{"formula": "YPtSn(10-10) surface", "sg": "P-62m", "case": "19.3 Å thick film", "xc": "PBEsol", "surface energy [J/m²]": 1.45}
{"formula": "TiAgIn", "case": "(11-20) film, ≈9 Å thick, Ag → Mg substitution at the outermost Ag sites", "xc": "PBEsol", "magnetic moment [μB per atom]": 0.14}
{"formula": "ordered In0.2Ga0.8As0.8Sb0.2", "sg": "Cm", "case": "neutral antisite indium on the arsenic sublattice (In_As) (site 2 of 4), 30 atoms per supercell, pure elements as reference", "xc": "rVV10", "remark": "doubtful: it includes the strain energy of another functional's geometry", "formation energy [eV]": 2.19}
{"formula": "Pb2CdO2I2", "sg": "C2/m", "xc": "OFR2", "calculated band gap [eV]": 2.28}
{"formula": "ZnSiO3 ilmenite", "case": "cobalt substituting for silicon (Co_Si), substituted fraction x = 1/14", "xc": "LDA+U", "remark": "doubtful: the result may owe much to the strain of another method's geometry", "net spin moment of the cell [μB]": 5, "largest spin moment on one atom [μB]": 3.303}
{"formula": "CuAg5As2S8", "sg": "C2", "xc": "r²SCAN", "density [g/cm³]": 4.816, "mean distance to the nearest neighbour [Å]": 2.312, "lattice constant a [Å]": 8.074, "lattice constant b [Å]": 10.68, "lattice constant c [Å]": 8.070, "β of the conventional cell [°]": 90.06}
{"formula": "Ta3Cr5N4", "sg": "P4mm", "case": "neutral Ta vacancy (site 2 of 3), 48-atom cell", "xc": "PBEsol", "remark": "doubtful", "density of states within about 0.4 eV of the Fermi level [states/eV per atom]": 0.486, "spin polarisation near the Fermi level [%]": 1.27, "net spin moment of the cell [μB]": 6.198, "largest spin moment on one atom [μB]": 1.838}
{"formula": "MgAg2Cu(100) surface", "sg": "I-4m2", "case": "9.8 Å thick film", "xc": "HSE06", "calculated band gap [eV]": 0.00}
{"formula": "V15Rh", "sg": "Pm-3m", "case": "neutral antisite rhodium on the vanadium sublattice (Rh_V) (site 2 of 4), supercell of 32 atoms, under rhodium-rich conditions", "xc": "PBEsol", "formation energy [eV]": -1.71}
{"formula": "Ca2NbN3", "sg": "C2/c", "xc": "PBEsol", "static dielectric constant": 74.7}
{"formula": "Ti5Co4Cu", "sg": "P4/mmm", "xc": "PBEsol", "magnetic moment [μB per atom]": 0.26}
{"formula": "GaAl2BAs4", "sg": "R3m", "case": "neutral antisite arsenic on the aluminum sublattice (As_Al) (site 2 of 2), 32 atoms per supercell, pure elements as reference", "xc": "PBEsol", "remark": "doubtful", "formation energy [eV]": 2.11}
{"formula": "Ni2AgSn(010) surface", "sg": "Ama2", "case": "9.6 Å thick film", "xc": "WC", "work function [eV]": 4.42}
{"formula": "CrGeO4", "sg": "I41md", "case": "neutral germanium monovacancy (V_Ge), 36 atoms per supercell, pure elements as reference", "xc": "r²SCAN", "remark": "doubtful", "formation energy [eV]": 8.04}
{"formula": "MgV2ZrO6", "sg": "R3", "xc": "r²SCAN+D3(BJ)-ATM", "largest spin moment on one atom [μB]": 1.650}
{"formula": "La2Mo2C3", "sg": "C2/m", "xc": "PET-MAD-S 1.6 (machine-learned potential)", "shear modulus (Hill average) [GPa]": 57.46, "Young's modulus (Hill average) [GPa]": 146.8, "Poisson's ratio (Hill average)": 0.277, "longitudinal speed of sound in a polycrystal [km/s]": 5.074, "transverse speed of sound in a polycrystal [km/s]": 2.817, "elastic Debye temperature [K]": 366.4}
{"formula": "Zr2CoGe", "sg": "P21/m", "case": "(100) surface, 10.1 Å film", "xc": "HISS", "calculated band gap [eV]": 0.00}
{"formula": "Bi2Al4O9", "sg": "Pbam", "case": "Zr substituting for Bi, 1 in 4", "xc": "WC", "remark": "doubtful: it includes the strain energy of another functional's geometry", "substitution energy [eV]": -3.62}
{"formula": "Pb3SSeTe(100) surface", "sg": "C2/m", "case": "13.0 Å thick film", "xc": "PBEsol", "surface energy [J/m²]": 0.35}
{"formula": "TaVSi(001) surface", "sg": "Pnma", "case": "11.8 Å thick film", "xc": "HSE12s", "remark": "doubtful: it includes the strain energy of another functional's geometry", "surface energy [J/m²]": 3.24}
{"formula": "MgPbSnSe3(11-20) surface", "sg": "P3m1", "case": "8.3 Å thick film", "xc": "revTPSS", "electron affinity [eV]": 3.39}
{"formula": "ordered Sn0.25Ge0.75", "sg": "I-42d", "case": "neutral tin monovacancy (V_Sn), supercell of 32 atoms, under germanium-rich conditions", "xc": "r²SCAN+SOC", "remark": "doubtful: it includes the strain energy of another functional's geometry", "formation energy [eV]": 2.99}
{"formula": "CuAsO4", "sg": "I41md", "case": "(110) surface, 6.7 Å film", "xc": "r²SCAN", "electron affinity [eV]": 7.54}
{"formula": "AgCuS(100) surface", "sg": "Pnma", "case": "11.9 Å thick film", "xc": "BLYP+D3", "electron affinity [eV]": 2.63}